Computed values

According to r²SCAN with half a core hole, an O atom (neighbours Ga at 1.82 Å (which has 5 O), Ga at 1.97 Å (5 O), In at 2.09 Å (5 O)) in amorphous indium-gallium oxide (1:2 In:Ga) (pristine, quenched model 5, 1 eV broadening, energies calibrated against the measured ZnO peak) (remark: not checked against measurements; a learned potential made the glass) has a maximum cross-section σ_max of the 1st of 3 O K-edge absorption peaks of 0.51 Mb, an oxygen K-edge photoabsorption cross section at peak 2 of 3 of 0.78 Mb and an O K-edge NEXAFS cross section at the 3rd of 3 maxima of 1.04 Mb.
At the r²SCAN with a full core hole level, an O atom (of a hydroxyl; neighbours Ga at 1.96 Å (which has 5 O), Ga at 1.97 Å (5 O); H at 1.005 Å; 1.01 Å from the defect) at interstitial H (charge +1; as a hydroxyl; nearest metals Ga at 2.3 Å, Ga at 2.4 Å, Ga at 2.5 Å, Ga at 2.6 Å and Ga at 3.4 Å) in amorphous gallium-zinc oxide (5:1 Ga:Zn) (broadening of 1 eV, energy axis shifted so the ZnO peak matches experiment) (remark: not checked against measurements; a learned potential made the glass; includes a lasting rearrangement of the glass) shows a maximum cross-section σ_max of the 1st of 5 O K-edge absorption peaks of 1.08 Mb, an oxygen K-edge photoabsorption cross section at peak 2 of 5 of 1.13 Mb, an O K-edge NEXAFS cross section at the 3rd of 5 maxima of 1.09 Mb, an oxygen K-edge X-ray absorption cross section at peak 4 of 5 of 0.58 Mb and an oxygen K-edge X-ray absorption cross section at peak 5 of 5 of 0.50 Mb.
At the LAK with a full core hole on r²SCAN geometries level, an O atom (neighbours Ga at 1.86 Å (which has 4 O), Ga at 1.90 Å (4 O), Zn at 2.10 Å (4 O)) in non-crystalline InGaZnO4 formed by cooling at 270 kelvin per picosecond (pristine, quenched model 8, 1 eV broadening, energies calibrated against the measured ZnO peak) (remark: not checked against measurements; a learned potential made the glass) shows a maximum cross-section σ_max of the 1st of 2 O K-edge absorption peaks of 1.03 Mb and an oxygen K-edge photoabsorption cross section at peak 2 of 2 of 1.05 Mb.
At the r²SCAN with a full core hole level, an O atom (neighbours Ga at 1.83 Å (which has 4 O), Ga at 1.84 Å (4 O), Zn at 2.06 Å (4 O)) in amorphous indium gallium zinc oxide with an atomic ratio of In:Ga:Zn = 2:3:1 (pristine, quenched model 1, 1 eV broadening, energies calibrated against the measured ZnO peak) (remark: not checked against measurements; a learned potential made the glass) shows a maximum cross-section σ_max of the 1st of 2 O K-edge absorption peaks of 1.23 Mb and an oxygen K-edge photoabsorption cross section at peak 2 of 2 of 1.11 Mb.
At the r²SCAN with a full core hole level, an O atom (neighbours Ga at 1.83 Å (which has 4 O), Ga at 1.88 Å (5 O), Ga at 1.95 Å (5 O)) in amorphous indium gallium zinc oxide with an atomic ratio of In:Ga:Zn = 1:4:1 (pristine, quenched model 4, 1 eV broadening, energies calibrated against the measured ZnO peak) (remark: not checked against measurements; a learned potential made the glass) shows a maximum cross-section σ_max of the 1st of 2 O K-edge absorption peaks of 0.90 Mb and an oxygen K-edge photoabsorption cross section at peak 2 of 2 of 0.84 Mb.
At the r²SCAN with half a core hole level, an O atom (neighbours Ga at 1.92 Å (which has 5 O), Zn at 1.95 Å (4 O), Zn at 2.02 Å (4 O), Zn at 2.15 Å (5 O)) in amorphous gallium-zinc oxide (1:5 Ga:Zn) (pristine, quenched model 1, 1 eV broadening, energies calibrated against the measured ZnO peak) (remark: not checked against measurements; a learned potential made the glass) shows a maximum cross-section σ_max of the 1st of 2 O K-edge absorption peaks of 1.70 Mb and an oxygen K-edge photoabsorption cross section at peak 2 of 2 of 0.61 Mb.
According to r²SCAN with a full core hole, an O atom (of a hydroxyl; neighbours Ga at 1.90 Å (which has 4 O), Zn at 2.04 Å (4 O), Zn at 2.26 Å (5 O); H at 1.011 Å; 1.01 Å from the defect) at interstitial H (charge +1; as a hydroxyl; nearest metals Zn at 2.3 Å, Zn at 2.5 Å, Ga at 2.6 Å, Zn at 2.8 Å and Zn at 2.9 Å) in amorphous gallium-zinc oxide (1:2 Ga:Zn) (broadening of 1 eV, energy axis shifted so the ZnO peak matches experiment) (remark: not checked against measurements; a learned potential made the glass) has a maximum cross-section σ_max of the 1st of 2 O K-edge absorption peaks of 0.84 Mb and an oxygen K-edge photoabsorption cross section at peak 2 of 2 of 1.06 Mb.
According to LAK with a full core hole on r²SCAN geometries, an O atom (neighbours In at 2.07 Å (which has 5 O), In at 2.08 Å (5 O), In at 2.08 Å (6 O)) in amorphous In-Zn oxide (In:Zn = 5:1) (defect-free, quenched sample 6, 1 eV broadening, energy scale calibrated to ZnO's measured peak) (remark: not checked against measurements; a learned potential made the glass) has a maximum cross-section σ_max of the 1st of 4 O K-edge absorption peaks of 1.07 Mb, an oxygen K-edge photoabsorption cross section at peak 2 of 4 of 0.55 Mb, an O K-edge NEXAFS cross section at the 3rd of 4 maxima of 0.68 Mb and an oxygen K-edge X-ray absorption cross section at peak 4 of 4 of 0.46 Mb.